Calculated properties

HSE06 gives Eu2Mg2SiGe (Pmc21) a computed band gap of 0.00 eV.
r2SCAN gives tetragonal lead hafnium oxide Pb2HfO4 (P4_2/mbc) a lowest optical phonon at the zone centre (negative if imaginary) of 33.40 cm⁻¹, a mean electronic relative permittivity of 4.734, a long-wavelength refractive index (mean over directions) of 2.176 and a birefringence (extraordinary less ordinary index) of 0.050.
HISS predicts that monoclinic calcium zinc phosphide CaZn2P (Cm) has a lowest optical phonon at the zone centre (negative if imaginary) of 107.8 cm⁻¹.
PET-MAD-S 1.6 (machine-learned potential) predicts that orthorhombic Li4Mg2Cd2Bi3Sb (Fmm2) has a formation energy of -0.49 eV per atom.
MACE-MPA-0 (machine-learned potential) predicts that tetragonal Co-Rh-Al compound Co2RhAl3 (P4/mmm) has a lowest optical phonon at the zone centre (negative if imaginary) of 125.6 cm⁻¹.
PBEsol gives cubic Pt-Al compound Pt2Al (Fm-3m) an electron-phonon coupling constant λ of 0.151 and an electrons' mean free path at 300 K of 34.97 nm.
r2SCAN+rVV10 predicts that FrGaS2 (C2/c) has a mean electron effective mass of 0.28 electron masses.
PET-OMat-S (machine-learned potential) predicts that hexagonal tantalum nickel germanide TaNiGe (P6_3mc) (remark: without LO-TO splitting) has a highest zone-center phonon frequency of 258 cm⁻¹.
r2SCAN predicts that monoclinic YHOSe (P2_1/m) has a mean electronic relative permittivity of 4.994 and a long-wavelength refractive index (mean over directions) of 2.235.
r2SCAN predicts that tetragonal ordered TiPtNiIn0.5Al0.5 (P-4m2) (at 9 GPa) has a lowest optical phonon at the zone centre (negative if imaginary) of 78.03 cm⁻¹.
PBEsol gives tetragonal strontium gold copper silicide SrAuCuSi2 (I-4m2) (+1.6% uniaxial strain along [001]) a volume of 18.2 Å³ per atom.
rVV10 gives Mo2SSe3 (P-1) (remark: without LO-TO splitting) a highest zone-center phonon frequency of 406 cm⁻¹.